Calculated properties

When Nb3MoCo2Cu2 in #99 is calculated with HSE, the calculated energy gap is 0.00 eV.
When a two-dimensional (2D) nanosheet of LiH2N in #15 (3 layers) is calculated with GW (G0W0 from r2SCAN) (remark: doubtful), the calculated energy gap is 5.85 eV.
We ran r2SCAN+SOC on the (010) surface of Mg3Au2Zn4 in C2/m (8.5 Å film) and found that its calculated energy gap is 0.00 eV.
When Ti2In2AgAl3 in Pmmm is calculated with vdW-DF-C09, the calculated energy gap is 0.00 eV.
We ran HSE on the Ag7Cu3(010) surface in #38 (4.0 Å film) and found that its calculated energy gap is 0.00 eV.
When a sheet of HfSnPtS6 in P312 (1 layer) is calculated with HISS, the calculated energy gap is 2.87 eV.
When Zr2AlC in Cmcm is calculated with HSE, the calculated energy gap is 0.00 eV.
When the NbFeNiGa(100) surface in #119 (3.8 Å film) is calculated with HSE, the calculated energy gap is 0.00 eV.